Simulation summary

[DFT-r2SCAN] Ge (Fd-3m) with Ga on 0.463% of the Ge sites (2.0×10²⁰ cm⁻³), periodic array of neutral dopants, at the undoped r2SCAN lattice, no spin-orbit coupling, conduction band edge taken at L (remark: the same calculation in HSE06 missed its lab check): absorption-edge blueshift for the pristine host with as many holes and a uniform compensating background = 0.348 eV, optical effective mass m*_opt of the dopant-free host with as many holes and a uniform neutralizing background = 0.260 m_0, bare plasma frequency ωp of the pristine host at equal hole density in a uniform neutralising background = 1.04 eV
[TASK on r²SCAN geometries] Mg-substituted InP (F-43m, 3.12% Mg occupancy on the In site, 6.1×10²⁰ cm⁻³), periodically repeated neutral impurity, at the pure host's r2SCAN+rVV10 lattice constants, SOC not included (remark: the same calculation in HSE06 missed its lab check): optical band gap widening of the undoped host with the same number of holes in the rigid-band model = 0.329 eV, optical effective mass m*_opt (undoped host, rigid bands, same hole concentration) = 0.497 m_0, unscreened intraband plasma energy ħω_p of the dopant-free host with the Fermi level rigidly shifted to the same hole density = 1.30 eV
[LAK on r²SCAN geometries] Se-substituted InAs (F-43m, 1.56% Se occupancy on the As site, 2.8×10²⁰ cm⁻³), periodically repeated neutral impurity, at the pure host's r2SCAN+rVV10 lattice constants, SOC not included (remark: the same calculation in HSE06 missed its lab check; the sampled k-points may miss some valleys): increase in the optical gap ΔEg,opt (undoped host, equal electron density in jellium) = 1.149 eV, m*_opt (undoped host + jellium, same electron concentration) = 0.242 m_0, bare plasma frequency ωp of the dopant-free host with equally many electrons in jellium = 1.26 eV
[LAK on r²SCAN geometries] InAs (F-43m) with S on 3.12% of the As sites (5.6×10²⁰ cm⁻³), periodic array of neutral dopants, at the undoped r2SCAN+rVV10 lattice, no spin-orbit coupling (remark: the same calculation in HSE06 missed its lab check; the sampled k-points may miss some valleys): increase in the optical gap ΔEg,opt (undoped host, equal electron density in jellium) = 1.282 eV, m*_opt (undoped host + jellium, same electron concentration) = 0.251 m_0, bare plasma frequency ωp of the dopant-free host with equally many electrons in jellium = 1.75 eV
[HSE06 on r²SCAN geometries] GaAs (F-43m) with Te on 3.12% of the As sites (6.9×10²⁰ cm⁻³), periodic array of neutral dopants, at the undoped r2SCAN lattice, no spin-orbit coupling (remark: this method missed its lab check): Moss–Burstein shift from rigid-band filling of the pure host to the same electron concentration = 0.795 eV, optical effective mass of the undoped host in the rigid-band approximation at the same electron concentration = 0.196 m_0, unscreened ħω_p (undoped host, rigid bands, same electron concentration) = 2.20 eV
[LAK on r²SCAN geometries] P6₃mc phase of GaN with 1.39% of its nitrogen atoms replaced by sulfur (6.1×10²⁰ cm⁻³), neutral dopants in a periodic supercell, undoped r2SCAN lattice parameters, without SOC (remark: the same calculation in HSE06 missed its lab check): Moss–Burstein shift from rigid-band filling of the pure host to the same electron concentration = 1.049 eV, optical effective mass of the undoped host in the rigid-band approximation at the same electron concentration = 0.373 m_0, unscreened ħω_p (undoped host, rigid bands, same electron concentration) = 1.50 eV
[DFT-r2SCAN] P6₃mc phase of GaN with 1.39% of its gallium atoms replaced by silicon (6.1×10²⁰ cm⁻³), neutral dopants in a periodic supercell, undoped r2SCAN lattice parameters, without SOC (remark: the same calculation in HSE06 missed its lab check): Moss–Burstein shift from rigid-band filling of the pure host to the same electron concentration = 1.088 eV, optical effective mass of the undoped host in the rigid-band approximation at the same electron concentration = 0.370 m_0, unscreened ħω_p (undoped host, rigid bands, same electron concentration) = 1.51 eV
[LAK on r²SCAN geometries] Fd-3m Ge_(1−x)Ga_x with x = 1.85% (8.1×10²⁰ substitutional Ga atoms per cm³), periodic neutral impurities, r2SCAN lattice of the undoped host, spin-orbit coupling neglected, conduction band minimum taken at the L point (remark: the same calculation in HSE06 missed its lab check): blue shift of the absorption edge = 0.607 eV, optical effective mass of the valence-band holes = 0.303 m_0, Drude plasma frequency = 1.92 eV
[LAK on r²SCAN geometries] InGaZnO4 (R3m) with Ta on 25% of the In sites (3.1×10²¹ cm⁻³), crystal with Ga and Zn in separate layers, periodic array of neutral dopants, at the undoped r2SCAN lattice, no spin-orbit coupling (remark: the same calculation in HSE06 missed its lab check): Moss–Burstein shift from rigid-band filling of the pure host to the same electron concentration = 1.960 eV, optical effective mass of the undoped host in the rigid-band approximation at the same electron concentration = 0.646 m_0, unscreened ħω_p (undoped host, rigid bands, same electron concentration) = 2.56 eV
[DFT-r2SCAN] Ge-substituted InAs (F-43m, 3.12% Ge occupancy on the As site, 5.6×10²⁰ cm⁻³), periodically repeated neutral impurity, at the pure host's r2SCAN+rVV10 lattice constants, SOC not included (remark: the same calculation in HSE06 missed its lab check): blue shift of the absorption edge = 0.351 eV, optical effective mass of the valence-band holes = 0.469 m_0, Drude plasma frequency = 1.28 eV
[HSE06 on r²SCAN geometries] InP (F-43m) with Si on 3.7% of the P sites (7.3×10²⁰ cm⁻³), periodic array of neutral dopants, at the undoped r2SCAN+rVV10 lattice, no spin-orbit coupling (remark: this method missed its lab check): optical band gap widening of the undoped host with the same number of holes in the rigid-band model = 0.382 eV, optical effective mass m*_opt (undoped host, rigid bands, same hole concentration) = 0.500 m_0, unscreened intraband plasma energy ħω_p of the dopant-free host with the Fermi level rigidly shifted to the same hole density = 1.42 eV
[TASK on r²SCAN geometries] InGaZnO4 (R3m) with Si on 11.1% of the Ga sites (1.4×10²¹ cm⁻³), crystal with Ga and Zn in separate layers, periodic array of neutral dopants, at the undoped r2SCAN lattice, no spin-orbit coupling (remark: the same calculation in HSE06 missed its lab check): Moss–Burstein shift from rigid-band filling of the pure host to the same electron concentration = 1.265 eV, optical effective mass of the undoped host in the rigid-band approximation at the same electron concentration = 0.476 m_0, unscreened ħω_p (undoped host, rigid bands, same electron concentration) = 1.99 eV